With r2SCAN+rVV10, we obtain for SrCaZnSbAs (Cmc21, orthorhombic) a number of 3d electrons per zinc atom in filled states of 10, an occupied Zn 3d band center relative to the valence band maximum of -7.36 eV, a number of 5s electrons per antimony atom in filled states of 1.8, an occupied Sb 5s band center relative to the valence band maximum of -9.05 eV, a number of 5p electrons per antimony atom in filled states of 4.8 and an occupied Sb 5p band center relative to the valence band maximum of -1.93 eV.